DFT results

Task: estimate the HSE06 on r²SCAN+rVV10 geometries result for polar orthorhombic (Pca21) Hf0.5Zr0.5O2 with Sc on 3.12% of the cation sites and P on 3.12% of the cation sites (stress-free, one quasi-random Hf15Zr15ScPO64 cell, lowest unconstrained path found for polarization reversal in 32 formula units).
Answer: theoretical bandgap energy (at the transition state) 5.61 eV

Q: What does HSE06 on r²SCAN+rVV10 geometries give for P21/c Hf0.75Zr0.25O2 with 3.12% of the cations replaced by Si (zero stress, one Hf23Zr8SiO64 special quasirandom structure (SQS)) (remark: not checked against measurements)?
A: The theoretical bandgap energy (counting any defect levels) is 5.50 eV.

Task: estimate the PBEsol result for Ga-doped polar orthorhombic ZrO2 (Pca2₁) with Ga on 6.25% of cation sites and charge-compensating vacancies on 1.56% of O sites (epitaxial constraint: polar phase (001), biaxial strain -3%, orientation of lowest energy for this phase, 1 SQS, Zr30Ga2O63) (remark: not checked against measurements).
Answer: theoretical bandgap energy (counting any defect levels) 3.58 eV

Task: estimate the HSE06 on r²SCAN+rVV10 geometries result for zinc blende GaN co-doped with 25% Sr and 25% Ge on the cation sites (zero stress, one Ga24Sr12Ge12N48 special quasirandom structure (SQS)) (remark: this method missed its lab check).
Answer: theoretical bandgap energy (counting any defect levels) 1.14 eV

Q: What does HSE06 on r²SCAN+rVV10 geometries give for the 8-formula-unit perovskite BaZrO3 cell containing 1 Sc and 1 Ta in place of Zr atoms (space group P4/mmm, lowest-energy configuration sampled, fully relaxed at zero pressure) (remark: not checked against measurements; its symmetry isn't settled)?
A: The theoretical bandgap energy is 4.31 eV.

Q: What does HSE06 give for Be-Ti co-doped wurtzite AlN with 4.17% Be and 4.17% Ti on the cation sites (zero stress, one Al44Be2Ti2N48 special quasirandom structure (SQS)) (remark: this method missed its lab check)?
A: The theoretical bandgap energy (counting any defect levels) is 4.48 eV.

Task: estimate the r2SCAN result for barium-doped Hf0.5Zr0.5O2, monoclinic P21/c polymorph, 3.12% cation-site substitution, 1.56% of O sites vacant as compensation (epitaxial constraint: polar phase (001), biaxial strain +1%, orientation of lowest energy for this phase, 1 SQS, Zr16Hf15BaO63) (remark: not checked against measurements).
Answer: theoretical bandgap energy (counting any defect levels) 4.26 eV

Task: estimate the LDA result for Ga-doped polar orthorhombic Hf0.75Zr0.25O2 (Pca2₁) with Ga on 12.5% of cation sites and charge-compensating vacancies on 3.12% of O sites (zero stress, one Hf21Zr7Ga4O62 special quasirandom structure (SQS)) (remark: not checked against measurements).
Answer: theoretical bandgap energy (counting any defect levels) 3.87 eV

Task: estimate the HSE06 on r²SCAN+rVV10 geometries result for the head-to-tail 90° domain wall on (011) in polar orthorhombic (Pca21) Hf0.5Zr0.5O2 (a twin that exchanges b and c, by the operation (a,c,-b), cations ordered in planes that alternate along a) (remark: not checked against measurements).
Answer: theoretical bandgap energy (of a single domain, on the supercell's k-mesh) 5.72 eV, theoretical bandgap energy (with the walls, on the supercell's k-mesh) 5.32 eV, valence band maximum relative to that of a single domain 0.07 eV, conduction band edge relative to a single domain's -0.33 eV and size of the potential step across the wall 0.41 eV

Task: estimate the rev-vdW-DF2 with spin-orbit coupling result for an antiparallel-oriented AlS-on-HfS2 heterobilayer (GaSe-type AlS), AbC-AccA (atomic planes listed from the bottom, A/B/C for anions, layers strained to share one in-plane unit cell) (remark: not checked against measurements).
Answer: theoretical bandgap energy 0.95 eV

Task: estimate the HSE06 on r²SCAN+rVV10 geometries result for germanium-doped Hf0.75Zr0.25O2 in the polar Pca2_1 phase, Ge on 3.12% of cation sites (unstressed, one Hf23Zr8GeO64 SQS, +P to −P along the lowest unconstrained path located, 32 f.u. switched).
Answer: theoretical bandgap energy (at the transition state) 6.04 eV

Q: What does HSE06 on r²SCAN+rVV10 geometries give for Zn/Sn co-doped rocksalt GaN with 16.7% Zn and 16.7% Sn on the cation sites (zero stress, one Ga32Zn8Sn8N48 special quasirandom structure (SQS)) (remark: this method missed its lab check)?
A: The theoretical bandgap energy (counting any defect levels) is 1.65 eV.

Q: What does HSE06 on r²SCAN+rVV10 geometries give for polar orthorhombic (Pca21) ZrO2 with Sr on 3.12% of the cation sites and Nb on 6.25% of the cation sites (stress-free, one quasi-random Zr29Nb2SrO64 cell, uniform polarization reversal with the polar and spacer layers swapping roles)?
A: The theoretical bandgap energy (at the transition state) is 4.82 eV.

Task: estimate the r²SCAN+rVV10 result for the 16-formula-unit anatase TiO2 cell containing 1 In_Ti and 1 F_O (minimum-energy arrangement among those tried, cell and ions relaxed to zero stress, Pmm2) (remark: not checked against measurements).
Answer: theoretical bandgap energy 2.57 eV

Q: What does HSE06 on r²SCAN+rVV10 geometries give for phosphorus-substituted AlN in the wurtzite structure at an anion-site concentration of 2.08% (Al48PN47 cell relaxed to zero stress, spatially uniform P reversal passing through the layered hexagonal configuration)?
A: The theoretical bandgap energy (at the transition state) is 4.34 eV.

Task: estimate the PBEsol with spin-orbit coupling result for a CuInP2S6-type AgGaP2S6 monolayer (relaxed from a polar initial structure) (remark: not checked against measurements; it has no polar well).
Answer: theoretical bandgap energy 1.38 eV